DFT results

LAK on r²SCAN geometries predicts that an O atom (neighbours Zn at 1.92 Å (which has 4 O), Zn at 1.94 Å (4 O), In at 2.05 Å (3 O); 2.83 Å from the defect) at an O vacancy (charge +1; the missing O was bonded to 2 In and 2 Zn; nearest metals In at 1.8 Å, In at 2.3 Å, Zn at 2.5 Å, Zn at 2.9 Å and Zn at 2.9 Å) in amorphous In-Zn oxide (In:Zn = 1:3) (remark: a learned potential made the glass; it may ionize in a larger cell; this form is never the stable one in HSE06) has a s contribution to the local spin moment in the PAW sphere of 0.008 electrons and an α minus β p-electron population in the atom's PAW sphere of 0.102 electrons.
r²SCAN+rVV10 with HSE06 band edges predicts that Mo-site Si in molybdenite (MoS2) (P63/mmc) (in the growth that favours it most, with chemical potentials relative to the elements of -0.26 eV for Si and -0.98 eV for Mo) (remark: the defect may not keep this charge in a larger cell; not checked against measurements) has a defect formation energy at the valence band maximum (q = +1) of 3.81 eV.